Formula  Space group  Case  Theory  Remark  Result
AgK₂O₉Sb₃  Pn-3, No. 201  Cr_Sb defect  r²SCAN with HSE06 band edges  -  transition level above valence band (+1/0) 0.85 eV; transition level below conduction band (+1/0) 2.07 eV; transition level above valence band (0/-1) 1.61 eV; transition level below conduction band (0/-1) 1.30 eV; transition level above valence band (-1/-2) 2.64 eV; transition level below conduction band (-1/-2) 0.28 eV
Al₃Hf₂Pt  R-3m, No. 166  (01-12) face, top layer a half layer of Al, then Hf  r2SCAN  -  outer atoms move out from slab middle (Al) -0.04 Å
CaGa₂S₄  Fddd, No. 70  (010) face, top layer S, then Ga, from the bulk band edges  r2SCAN  -  electron affinity 3.62 eV
orthorhombic N₂SiZn  -  Znᵢ migration, ion charge: 2, path: the easiest that leads in all three directions  r²SCAN on a learned potential's paths  -  migration barrier in all three directions 0.25 eV
MoO₂Sn  C2/m, No. 12  -  r²SCAN+rVV10  -  nearest neighbours (Mo–O) 2.13 Å; nearest neighbours (Sn–O) 2.30 Å
MnPdSi  P-62m  (10-10) surface, ending in Mn over Si  r2SCAN  -  outer atoms move out from slab middle (Mn) -0.17 Å
AsFS  P2₁/m, No. 11  F_S defect  r²SCAN+rVV10 with HSE06 band edges  -  transition level above valence band (+1/0) 0.83 eV; transition level below conduction band (+1/0) 2.62 eV; transition level above valence band (0/-1) 2.08 eV; transition level below conduction band (0/-1) 1.36 eV
A15 Nb₃Te  -  (111) face, top layer a half layer of Te, then 3 Nb  r2SCAN  -  outer atoms move out from slab middle (Te) -0.01 Å
Al₁₈Mg₃V₂  Fd-3m, No. 227  (110) face, top layer 1.5 Al (out of 5 Al), then a half layer of MgV, 2 Al, 3.5 Al (out of 5 Al) and Mg₂VAl₄  r2SCAN  -  work function 4.28 eV
Mn2CoGa  Imm2  (011) surface, ending in half a plane of Mn over Ga  r2SCAN  -  work function 4.02 eV
In₂O₄Sr  Pnma, No. 62  Vac_O defect, 4c site (0.48, 0.25, 0.28)  r²SCAN with HSE06 band edges  further charges may be stable  transition level above valence band (+2/+1) 2.54 eV; transition level below conduction band (+2/+1) 0.92 eV; transition level above valence band (+1/0) 2.75 eV; transition level below conduction band (+1/0) 0.71 eV
ZnS  -  Al migration by the interstitial mechanism, zinc-blende, charge +1  RPA+ on HSE06's orbitals  this method missed its lab check  migration barrier (in all three dimensions) 0.89 eV